First-principles data

We ran r²SCAN on Ge on Ga's site next to interstitial N in wurtzite GaN (space group P63mc) (charge +1, C1 but nearly Cs symmetry, local vibrational mode: the 3rd highest of 4, mostly of atoms other than the defect's N) (remark: may lie within the host's longitudinal optical band) and found that its harmonic frequency ω is 773 cm⁻¹, its harmonic vibrational frequency with the defect's ¹⁴N replaced by ¹⁵N is 771 cm⁻¹ and its ω_harm (¹⁴N → ¹⁵N at an N 1.34 Å from the defect N) is 754 cm⁻¹.
When a gain peak (mostly the symmetric C-H stretch of CH3 bonded to N; the higher in wavenumber of 2 such) in the infrared difference spectrum (after less before, reacting groups only, field normal to the surface, 20 cm-1 line width) of the step SiMe2(NMe2)2 → SiMe2(NMe2)* + NMe2* on HfO2(-111) (monoclinic, clean surface) (lateral cell size 1.3 nm²) is calculated with r2SCAN+rVV10 (remark: such values missed their lab check in r2SCAN+rVV10; the product may have lower forms), the harmonic frequency ω is 2988 cm⁻¹.
When the band of the C-H stretch of CH3 bonded to N (mixed with the symmetric C-H stretch of CH3 bonded to N; the lower in wavenumber of 2 such; one mode per cell) at the reacting site after the step Zr-O-H* + Hf(NMe2)4 → Zr-O-Hf(NMe2)3* + HNMe2 (earlier: ZrCl4 binds at O-H and loses Cl as HCl, then H2O replaces the grafted group's Cl with OH, releasing HCl (three times)) on α-cristobalite SiO2(101) with 4.9 single silanols per nm² (1.6 nm² cell) is calculated with r2SCAN+rVV10 (remark: such values missed their lab check in r2SCAN+rVV10; the product may have lower forms), the harmonic frequency ω is 2930 cm⁻¹, the Morse estimate of the anharmonic vibrational wave number is 2800 cm⁻¹ and the ν̃_harm with H replaced by ²H is 2113 cm⁻¹.
We ran r²SCAN on the (H_i–H_i) defect complex in zinc-blende GaP (charge 0, D2d symmetry, local vibrational mode: the 2nd highest of 3, mainly a rattling of the whole H2 molecule, 2-fold degenerate) and found that its harmonic frequency ω is 805 cm⁻¹, its harmonic mode frequency ω (64-site supercell, Brillouin zone sampled at one point) is 804 cm⁻¹ and its harmonic vibrational frequency of the doubly deuterated defect (both H → D) is 575 cm⁻¹.
When the band of the N-H stretch of hydrogen-bonded NH bonded to Mo and Si (one mode per cell) at the reacting site after the step N-H* + Mo(NtBu)2(NMe2)2 → N-Mo(NtBu)2(NMe2)* + HNMe2 on β-Si3N4(0001) with surface densities of 6.0 nm⁻² for NH2 and 6.0 nm⁻² for NH (lateral cell size 1.5 nm²) is calculated with rev-vdW-DF2 (remark: such values missed their lab check in r2SCAN+rVV10; the product may have lower forms), the harmonic frequency ω is 3217 cm⁻¹.
When the band of the antisymmetric deformation of CH3 bonded to Si (mixed with the antisymmetric deformation of CH3 bonded to N; umbrella of CH3 bonded to N; 5 modes per cell) at the reacting site after the step SiMe3* → SiMe2* + Me* (earlier: SiMe3(NMe2) dissociates at its bond to NMe2) on pristine Ir(111) slab (lateral cell size 1.0 nm²) is calculated with r2SCAN+rVV10 (remark: such values missed their lab check in r2SCAN+rVV10; the product may have lower forms), the intensity-weighted average harmonic wavenumber is 1416 cm⁻¹ and the ν̃_harm with H replaced by ²H is 1023 cm⁻¹.
When the band of the antisymmetric C-H stretch of CH3 bonded to C (mixed with the antisymmetric C-H stretch of CH2 bonded to C and Zn; the lower in wavenumber of 2 such; 3 modes per cell) at the reacting site after the step ZnEt2 → ZnEt* + Et* on Ru(0001), with a quarter layer of O in hcp hollows (2×2) (1.0 nm² cell) is calculated with r2SCAN+rVV10 (remark: such values missed their lab check in r2SCAN+rVV10; the product may have lower forms), the intensity-weighted average harmonic wavenumber is 3049 cm⁻¹, the Morse estimate of the anharmonic vibrational wave number is 2918 cm⁻¹ and the ν̃_harm with H replaced by ²H is 2257 cm⁻¹.
We ran r2SCAN+rVV10 on the band of the Ga-O stretch of OH bonded to Ga (6 modes per cell) on GaAs(110) surface with each top-layer Ga capped by one OH and each top-layer As by one H (lateral cell size 1.4 nm²) and found that its intensity-weighted average harmonic wavenumber is 632 cm⁻¹ and its ν̃_harm with H replaced by ²H is 648 cm⁻¹.